We ran DFT-LDA on tetragonal-phase ZrO₂ with space group P42/nmc (epitaxially strained to the (111) plane of the polar phase at -3% biaxial strain, in its own lowest-energy orientation) (remark: not checked against measurements; the tetragonal cell is distorted, and is tetragonal only on average) and found that its shortest pseudocubic lattice parameter is 5.022 Å, its b_pc (a_pc ≤ b_pc ≤ c_pc) is 5.046 Å and its longest pseudocubic lattice constant is 5.118 Å.
We ran HSE06 hybrid DFT on tetragonal (P42/nmc) HfO2 with In on 3.12% of the cation sites and Nb on 3.12% of the cation sites (stress-free, one quasi-random Hf30InNbO64 cell) (remark: not checked against measurements; the tetragonal cell is distorted, and is tetragonal only on average) and found that its shortest pseudocubic lattice parameter is 5.063 Å, its b_pc (a_pc ≤ b_pc ≤ c_pc) is 5.073 Å and its longest pseudocubic lattice constant is 5.208 Å.
When non-polar orthorhombic (Pbcn) HfO2 with Sc on 6.25% of the cation sites and Nb on 6.25% of the cation sites (stress-free, one quasi-random Hf28Sc2Nb2O64 cell) is calculated with DFT-LDA (remark: not checked against measurements), the shortest pseudocubic lattice parameter is 4.866 Å, the b_pc (a_pc ≤ b_pc ≤ c_pc) is 5.138 Å and the longest pseudocubic lattice constant is 5.642 Å.
When antipolar orthorhombic (Pbca) ZrO2 with Y on 6.25% of the cation sites and compensating vacancies on 1.56% of the O sites (clamped to the polar phase's (111) plane at +3% biaxial strain, in its own lowest orientation, one quasi-random Zr30Y2O63 cell) is calculated with r2SCAN+rVV10 (remark: not checked against measurements), the shortest pseudocubic lattice parameter is 5.127 Å, the b_pc (a_pc ≤ b_pc ≤ c_pc) is 5.170 Å and the longest pseudocubic lattice constant is 5.322 Å.
When tetragonal (P42/nmc) Hf0.5Zr0.5O2 with La on 6.25% of the cation sites and compensating vacancies on 1.56% of the O sites (clamped to the polar phase's (111) plane at -2% biaxial strain, in its own lowest orientation, one quasi-random Hf15Zr15La2O63 cell) is calculated with r2SCAN+rVV10 (remark: not checked against measurements; the tetragonal cell is distorted, and is tetragonal only on average), the shortest pseudocubic lattice parameter is 5.105 Å, the b_pc (a_pc ≤ b_pc ≤ c_pc) is 5.111 Å and the longest pseudocubic lattice constant is 5.243 Å.
We ran r2SCAN meta-GGA on antipolar orthorhombic (Pbca) HfO2 with Mg on 3.12% of the cation sites and compensating vacancies on 1.56% of the O sites (stress-free, one quasi-random Hf31MgO63 cell) (remark: not checked against measurements) and found that its shortest pseudocubic lattice parameter is 5.004 Å, its b_pc (a_pc ≤ b_pc ≤ c_pc) is 5.074 Å and its longest pseudocubic lattice constant is 5.222 Å.
When antipolar orthorhombic (Pbca) Hf0.5Zr0.5O2 with Ca on 3.12% of the cation sites, compensating vacancies on 1.56% of the O sites and uncompensated vacancies on 1.56% of the O sites (stress-free, one quasi-random Zr16Hf15CaO62 cell) is calculated with r2SCAN+rVV10 (remark: not checked against measurements), the shortest pseudocubic lattice parameter is 5.019 Å, the b_pc (a_pc ≤ b_pc ≤ c_pc) is 5.088 Å and the longest pseudocubic lattice constant is 5.244 Å.
We ran DFT-LDA on scandium-doped ZrO₂, antipolar orthorhombic phase (Pbca), 6.25% of cation sites doped, 1.56% of oxygen sites vacant as compensation (ε_xx = ε_yy = +1% referred to the polar phase's (111) plane, this phase's own lowest-energy orientation, one SQS realization, Zr₃₀Sc₂O₆₃) (remark: not checked against measurements) and found that its shortest pseudocubic lattice parameter is 5.012 Å, its b_pc (a_pc ≤ b_pc ≤ c_pc) is 5.069 Å and its longest pseudocubic lattice constant is 5.216 Å.